Computed values

perovskite SrTiO$_{3}$:Hf (1 Hf_Ti per 4 f.u.), (001) film at -2% biaxial strain, space group P4, pseudocubic axes a ≤ b, single domain at 0 K and fixed strain by LDA (remark: the same calculation in r2SCAN+rVV10 missed its lab check; for one orientation of the dopants; the cell is polar, so this may be a frozen ferroelectric's response; omits the quantum motion that keeps real SrTiO3 non-polar) → average static dielectric constant 69.5, static k value in the film thickness direction 42.2, static dielectric constant along a 83.1, static relative permittivity along the b axis 83.1, static permittivity parallel to the c axis 42.2
aqueous [Al(C6H8N3O2)(H2O)3]²⁺, octahedral, singlet, ligand bound by 1 amine N, 1 carboxyl O and 1 ring N, protonated at ring N; ligand, in any protonation state: L-histidinate by B3LYP-D4/C-PCM with no outer waters → r(Al–O_carboxyl) 1.864 Å, Al–N(ring) bond length 1.979 Å, bond distance between the aluminum centre and the ligand's amine N atom 2.003 Å, length of the shortest Al–OH₂ bond 1.920 Å, longest Al–O(aqua) distance 1.955 Å
Co/Si-terminated CoSi(100) with adsorbed BBB by rev-vdW-DF2 (remark: the surface itself rearranges; an adsorbed atom has sunk below the surface) → total net Bader charge summed over the adsorbate atoms -1.48 e, adsorbate-induced work function change, one adsorbate per 1.17 nm² 0.26 eV, highest-frequency harmonic mode of the adsorbate 935 cm-1
gaseous Rh(hfac)(CO), name: carbonyl(hexafluoroacetylacetonato)rhodium by ωB97M-V//ωB97X-D3(BJ) → Rh(4d) character of the attached electron's orbital at the anion's equilibrium geometry 81 %, Rh(5s) character of the attached electron's orbital at the anion's equilibrium geometry 16 %, r$_{rms}$ (added-electron orbital, anion at its optimized geometry) 1.2 Å
clean tungsten (110) surface, reaction HfCp(NMe2)3 → C11H22HfN3* + H* (by C-H scission; HfCp(NMe2)3 = (cyclopentadienyl)tris(dimethylamido)hafnium) at a full inhibitor layer of CF3COOH (bound by CF3COOH → C2OF3* + O* + ½ H2; 3.4 per nm²), 1.48 nm² cell, gas at 10 Pa by transition-state theory on rev-vdW-DF2//r²SCAN+rVV10 (remark: not checked against measurements; with estimated vibrations) → log10 of the reactive sticking coefficient at 250 °C 0.0
atomic Br adlayer on Si-terminated TaSi$_{2}$(10$\bar{1}$2), 1.53 nm² cell by rev-vdW-DF2 → WF at 0.7 per nm² 4.83 eV, adsorbate Bader charge, averaged over the adlayer, at 0.7 adsorbates/nm² -0.57 e, WF at 2.6 per nm² 4.58 eV, adsorbate Bader charge, averaged over the adlayer, at 2.6 adsorbates/nm² -0.57 e, WF at 3.9 per nm² 4.47 eV, adsorbate Bader charge, averaged over the adlayer, at 3.9 adsorbates/nm² -0.57 e
[RuI(H$_{2}$O)$_{5}$]²⁺ complex in water, octahedral, doublet by ωB97M-V/SMD//B3LYP-D4 with no outer waters → E$_{HOMO}$ -9.218 eV, ε$_{LUMO}$ (orbital may be diffuse) -1.808 eV, solvation free energy (continuum model) -977.1 kJ/mol, μ about the COM 17.88 D
gaseous butylphosphonic acid (BuPO3H2), O atom (bonded to P), isolated molecule by r²SCAN+rVV10 → d_O-P 1.47 Å
pristine TiN (100) facet, C atom (bonded to 3 H and Si; one of 3 alike) of intact adsorbed SiMe3(OEt), coverage 0.86 per nm² by PBEsol ΔSCF on r²SCAN+rVV10 geometries (remark: not checked against measurements; the hole is probably overscreened in this small cell) → core-level C 1s binding-energy shift (relative to C bonded to 3 H and Si in gaseous SiMe3(OEt), after adding the adsorbate-free surface's work function) -1.35 eV
the reaction SiH2I* → SiHI* + H* on Ni-terminated δ-Ni2Si(100) (axes b < a < c) by r²SCAN+rVV10//rev-vdW-DF2 (remark: not checked against measurements; a pose with a barely broken bond is lower) → energy of reaction with all species adsorbed separately 0.28 eV
H⁻ formation from gaseous NiHF by electron-induced ion-pair dissociation, leaving NiF⁺ by CCSD(T)//ωB97X-D3(BJ) (remark: not checked against measurements) → thermochemical onset at 0 K 11.29 eV
gas-phase AsO(OH) fragmentation yielding AsO and OH by PBE0-D3(BJ)//ωB97X-D3(BJ) (remark: not checked against measurements) → bond cleavage energy at 0 K 3.87 eV